crystal  system  method  remark  result
an O vacancy in amorphous In-La oxide (In:La = 5:1)  Fermi level at the conduction band minimum, against ½O2  HSE06  a learned potential made the glass; not checked against measurements; some of its traps are shallow in r2SCAN, and may ionise in a larger cell; at some sites another trap is over 1 eV lower  formation energy spread (1σ) over sites at charge 0 0.81 eV
an O vacancy in amorphous In-Ga-Sn oxide (In:Ga:Sn = 1:1:1)  Fermi level at the conduction band minimum, against ½O2  r²SCAN  a learned potential made the glass; not checked against measurements  formation energy spread (1σ) over sites at charge +2 0.73 eV
H_i defect in amorphous In-Ge oxide, cation ratio In:Ge = 5:1  Fermi level at the conduction band edge, relative to ½H2  HSE06  a learned potential made the glass; not checked against measurements  formation energy spread (1σ) over sites at charge +1 0.29 eV; site-to-site standard deviation of the defect formation energy (q = -1, hydride only for q = -1) 0.25 eV
interstitial H in amorphous In-Al oxide (In:Al = 2:1)  Fermi level at the conduction band minimum, against ½H2  HSE06  a learned potential made the glass; not checked against measurements; some of its traps are shallow in r2SCAN, and may ionise in a larger cell  formation energy spread (1σ) over sites at charge -1 0.42 eV